[ωB97M-V/SMD//B3LYP-D4] the aqueous cleavage of the Si-O bond of Si(OH)3-OGe(OH)3 (a cluster model of SiGe's oxide) by F⁻, 3 further explicit waters, etchant at 1 mol/L, associative path (remark: this method missed its lab check): G_rel of the reactant complex (RC) at 25 °C, with the infinitely separated reactants set to zero = 2.9 kJ/mol, free energy of the Si–F bond-forming transition state TS1 relative to the isolated reactants at 25 °C = 32.0 kJ/mol, Gibbs free energy of the intermediate (adduct) relative to the separated reactants at 25 °C = 9.9 kJ/mol, G_rel(TS2) at 25 °C (Si–O bond rupture, isolated reactants = 0) = 50.6 kJ/mol, free energy of the product complex with respect to the isolated reactants at 25 °C = 22.6 kJ/mol